Simulation summary

| formula | symmetry | functional | permittivity at 633 nm (ε1) | permittivity at 633 nm (ε2) |
|---|---|---|---|---|
| tetragonal Ga3AuLa | No. 107 | r2SCAN meta-GGA | -4.9 | 26 |
| Y10Sn4C3 | I4/mmm | r2SCAN meta-GGA | 6.9 | 16 |
| Y2Ag2Zn15 | R-3m | r2SCAN meta-GGA | -1.6 | 18 |
| tetragonal Cu2Pt4Mg2B | No. 139 | r2SCAN meta-GGA | 1.3 | 16 |
| Pt2CuIn4 | R-3m | r2SCAN meta-GGA | -13 | 12 |
| cubic Ag4MgLa | No. 216 | r2SCAN meta-GGA | -10 | 14 |
| tetragonal Al3FeSi2 | No. 108 | r2SCAN meta-GGA | 19 | 33 |
| Ca2RhAg | P4/mmm | r2SCAN meta-GGA | -8.6 | 10 |